Computed values

| formula | symmetry | theory | lowest optical phonon frequency at Γ (imaginary shown as negative) [cm⁻¹] | average ε∞ | directionally averaged long-wavelength refractive index | birefringence (ne − no) |
|---|---|---|---|---|---|---|
| KBr2 | R-3m | r²SCAN+D3(BJ)-ATM | 28.64 | 3.316 | 1.821 | 0.974 |